{"formula": "CsMgZn3As3", "sg": "No. 25", "xc": "r2SCAN-L", "electron effective mass [m_e]": 0.22}